Y6ZnIn5 intermetallic (Cmmm) by r2SCAN → mean atoms-in-molecules (AIM) charge on Y 1.42 e, mean atoms-in-molecules (AIM) charge on Zn -1.19 e, mean atoms-in-molecules (AIM) charge on In -1.46 e
FrRb2Ag3P2 (francium rubidium silver phosphide) (R-3m) by r²SCAN+rVV10 → mean atoms-in-molecules (AIM) charge on Fr 0.74 e, mean atoms-in-molecules (AIM) charge on Rb 0.75 e, mean atoms-in-molecules (AIM) charge on Ag -0.10 e, mean atoms-in-molecules (AIM) charge on P -0.97 e
BiRhIrO6 (bismuth rhodium iridium oxide) (P42nm) by r2SCAN → mean atoms-in-molecules (AIM) charge on Bi 2.36 e, mean atoms-in-molecules (AIM) charge on Rh 1.56 e, mean atoms-in-molecules (AIM) charge on Ir 1.95 e, mean atoms-in-molecules (AIM) charge on O -0.98 e
Li3Mg2RhO6 (lithium magnesium rhodium oxide) (C2/m) by r2SCAN → mean atoms-in-molecules (AIM) charge on Li 0.90 e, mean atoms-in-molecules (AIM) charge on Mg 1.74 e, mean atoms-in-molecules (AIM) charge on Rh 1.75 e, mean atoms-in-molecules (AIM) charge on O -1.32 e
Li3YS3 (lithium yttrium sulfide) (R-3) by r2SCAN → mean atoms-in-molecules (AIM) charge on Li 0.88 e, mean atoms-in-molecules (AIM) charge on Y 2.04 e, mean atoms-in-molecules (AIM) charge on S -1.56 e
La2PdCu6Al3 (P2/m) by r2SCAN → mean atoms-in-molecules (AIM) charge on La 1.46 e, mean atoms-in-molecules (AIM) charge on Pd -1.01 e, mean atoms-in-molecules (AIM) charge on Cu -0.72 e, mean atoms-in-molecules (AIM) charge on Al 0.81 e
VNi4Ru intermetallic (Cmcm) by r2SCAN → mean atoms-in-molecules (AIM) charge on V 1.19 e, mean atoms-in-molecules (AIM) charge on Ni -0.22 e, mean atoms-in-molecules (AIM) charge on Ru -0.31 e
C10H12MnN6O2Se2 (P21/c) by r²SCAN+rVV10 → mean atoms-in-molecules (AIM) charge on Mn 1.58 e, mean atoms-in-molecules (AIM) charge on C 0.59 e, mean atoms-in-molecules (AIM) charge on O -1.28 e, mean atoms-in-molecules (AIM) charge on N -1.37 e, mean atoms-in-molecules (AIM) charge on H 0.28 e, mean atoms-in-molecules (AIM) charge on Se -0.05 e
SrCu2 intermetallic (P6/mmm) by r2SCAN → mean atoms-in-molecules (AIM) charge on Sr 1.34 e, mean atoms-in-molecules (AIM) charge on Cu -0.67 e
Hf2SnB (hafnium tin boride) (P63/mmc) by r2SCAN → mean atoms-in-molecules (AIM) charge on Hf 1.58 e, mean atoms-in-molecules (AIM) charge on Sn -0.95 e, mean atoms-in-molecules (AIM) charge on B -2.21 e
Co4NiIn5 intermetallic (P4/mmm) by r2SCAN → mean atoms-in-molecules (AIM) charge on Co -0.29 e, mean atoms-in-molecules (AIM) charge on Ni -0.36 e, mean atoms-in-molecules (AIM) charge on In 0.30 e
Sr3Mg4Pd4 intermetallic (Immm) by r2SCAN → mean atoms-in-molecules (AIM) charge on Sr 1.31 e, mean atoms-in-molecules (AIM) charge on Mg 1.33 e, mean atoms-in-molecules (AIM) charge on Pd -2.31 e
PdCuZn2 (Fm-3m) by r2SCAN → mean atoms-in-molecules (AIM) charge on Pd -0.65 e, mean atoms-in-molecules (AIM) charge on Cu -0.04 e, mean atoms-in-molecules (AIM) charge on Zn 0.34 e
Nb6SnSb (Pm-3) by r2SCAN → mean atoms-in-molecules (AIM) charge on Nb 0.35 e, mean atoms-in-molecules (AIM) charge on Sn -0.98 e, mean atoms-in-molecules (AIM) charge on Sb -1.14 e
Tl3Co2Cl8 (C2/m) by r²SCAN+U+rVV10 → mean atoms-in-molecules (AIM) charge on Tl 0.82 e, mean atoms-in-molecules (AIM) charge on Co 1.28 e, mean atoms-in-molecules (AIM) charge on Cl -0.63 e
CaTcCl6 (calcium technetium chloride) (C2/m) by r²SCAN+rVV10 → mean atoms-in-molecules (AIM) charge on Ca 1.61 e, mean atoms-in-molecules (AIM) charge on Tc 1.71 e, mean atoms-in-molecules (AIM) charge on Cl -0.55 e
CsUTe2Cl (P21/m) by r²SCAN+rVV10 → mean atoms-in-molecules (AIM) charge on Cs 0.82 e, mean atoms-in-molecules (AIM) charge on U 1.89 e, mean atoms-in-molecules (AIM) charge on Te -1.00 e, mean atoms-in-molecules (AIM) charge on Cl -0.72 e
La2Zn5Al intermetallic (Cmcm) by r2SCAN → mean atoms-in-molecules (AIM) charge on La 1.39 e, mean atoms-in-molecules (AIM) charge on Zn -0.55 e, mean atoms-in-molecules (AIM) charge on Al -0.01 e
Co4InO8 (Cm) by r²SCAN+U → mean atoms-in-molecules (AIM) charge on Co 1.54 e, mean atoms-in-molecules (AIM) charge on In 1.96 e, mean atoms-in-molecules (AIM) charge on O -1.01 e
Na2PaSnTe4 (P2/m) by r²SCAN+rVV10 → mean atoms-in-molecules (AIM) charge on Na 0.85 e, mean atoms-in-molecules (AIM) charge on Pa 1.88 e, mean atoms-in-molecules (AIM) charge on Sn 0.77 e, mean atoms-in-molecules (AIM) charge on Te -1.09 e
TiTaNi intermetallic (Fmmm) by r2SCAN → mean atoms-in-molecules (AIM) charge on Ti 1.20 e, mean atoms-in-molecules (AIM) charge on Ta 0.15 e, mean atoms-in-molecules (AIM) charge on Ni -1.35 e
AgAu3Zn5 intermetallic (P63/mcm) by r2SCAN → mean atoms-in-molecules (AIM) charge on Ag -0.03 e, mean atoms-in-molecules (AIM) charge on Au -0.82 e, mean atoms-in-molecules (AIM) charge on Zn 0.50 e
TiPtP (titanium platinum phosphide) (P-62m) by r2SCAN → mean atoms-in-molecules (AIM) charge on Ti 1.49 e, mean atoms-in-molecules (AIM) charge on Pt -0.84 e, mean atoms-in-molecules (AIM) charge on P -0.66 e
SbPS4 (P-1) by r²SCAN+rVV10 → mean atoms-in-molecules (AIM) charge on Sb 1.32 e, mean atoms-in-molecules (AIM) charge on P 1.54 e, mean atoms-in-molecules (AIM) charge on S -0.72 e
C18H19NO (P-1) by r²SCAN+rVV10 → mean atoms-in-molecules (AIM) charge on C 0.02 e, mean atoms-in-molecules (AIM) charge on H 0.06 e, mean atoms-in-molecules (AIM) charge on O -0.78 e, mean atoms-in-molecules (AIM) charge on N -0.71 e
C16H19NO2S (P-1) by r²SCAN+rVV10 → mean atoms-in-molecules (AIM) charge on C -0.01 e, mean atoms-in-molecules (AIM) charge on H 0.06 e, mean atoms-in-molecules (AIM) charge on O -1.39 e, mean atoms-in-molecules (AIM) charge on N -1.40 e, mean atoms-in-molecules (AIM) charge on S 3.12 e
Y2Au4CdIn intermetallic (P4/mmm) by r2SCAN → mean atoms-in-molecules (AIM) charge on Y 1.80 e, mean atoms-in-molecules (AIM) charge on Au -1.07 e, mean atoms-in-molecules (AIM) charge on Cd 0.30 e, mean atoms-in-molecules (AIM) charge on In 0.40 e
Cu2La2AsO2Se (P4mm) by r2SCAN → mean atoms-in-molecules (AIM) charge on La 2.02 e, mean atoms-in-molecules (AIM) charge on Cu 0.28 e, mean atoms-in-molecules (AIM) charge on As -0.87 e, mean atoms-in-molecules (AIM) charge on O -1.34 e, mean atoms-in-molecules (AIM) charge on Se -1.04 e
BaS2C2N2 (C2/c) by r2SCAN → mean atoms-in-molecules (AIM) charge on Ba 1.63 e, mean atoms-in-molecules (AIM) charge on C 0.54 e, mean atoms-in-molecules (AIM) charge on N -1.47 e, mean atoms-in-molecules (AIM) charge on S 0.11 e
Cu12ZnAl3 intermetallic (P4/mmm) by r2SCAN → mean atoms-in-molecules (AIM) charge on Cu -0.42 e, mean atoms-in-molecules (AIM) charge on Zn 0.22 e, mean atoms-in-molecules (AIM) charge on Al 1.61 e
CuSbS2 (P-1) by r²SCAN+rVV10 → mean atoms-in-molecules (AIM) charge on Cu 0.50 e, mean atoms-in-molecules (AIM) charge on Sb 1.21 e, mean atoms-in-molecules (AIM) charge on S -0.85 e
Cu3ZnGa intermetallic (Cmcm) by r2SCAN → mean atoms-in-molecules (AIM) charge on Cu -0.12 e, mean atoms-in-molecules (AIM) charge on Zn 0.19 e, mean atoms-in-molecules (AIM) charge on Ga 0.16 e